| Compound | Space group | System | Theory | Summed spin population Σρ(Al) [electrons] | Summed spin population Σρ(N) [electrons] | Summed spin population Σρ(W) [electrons] |
|---|---|---|---|---|---|---|
| wurtzite AlN | P63mc | W on Al's site, charge +1, spin 1, about C3v symmetry | DD-PBE0 on HSE06 geometries | 0.15 | 0.40 | 1.45 |